Computed values

(101) face of alpha-cristobalite (SiO2) bearing 4.9 NH2 groups per square nanometer, C atom (in C4H10AlO; bonded to 3 H and C; one of 2 alike) of the adsorbed product of the step N-H* + AlMe2(OiPr) → N-AlMe(OiPr)* + CH4, θ = 0.61 nm⁻²; PBEsol ΔSCF on r2SCAN+rVV10 geometries (remark: not checked against measurements; one of several forms of this termination; the surface is metastable, as it has a lower form; the product may have lower forms); C 1s BE shift from gas-phase Al(CH3)2(OiPr) (reference atom: C bonded to 3 H and C): -1.68 eV
(-111)-oriented monoclinic HfO2 after surface hydroxylation (2.3 × 10¹⁴ terminal and 2.3 × 10¹⁴ bridging OH groups/cm²), C atom (bonded to 3 H and C; one of 2 alike) of intact adsorbed acetylacetone (enol), θ = 0.76 nm⁻²; PBEsol ΔSCF on r2SCAN+rVV10 geometries (remark: not checked against measurements; at best metastable, as a reacted form is lower; a bond of the surface opens); core-level C 1s binding-energy shift relative to C bonded to 3 H and C in gaseous Hacac, a mean over 2 such atoms: -1.39 eV
bare α-Al2O3(1-102), C atom (in C5H7O2; bonded to 3 H and C; one of 2 alike) of reacted acetylacetone (enol) (split into C5H7O2 (on Al) and H (on O)), coverage 0.82 per nm²; HSE06 ΔSCF on r2SCAN+rVV10 geometries (remark: not checked against measurements; other products may be lower); core-level C 1s binding-energy shift relative to C bonded to 3 H and C in gaseous Hacac, a mean over 2 such atoms: -0.64 eV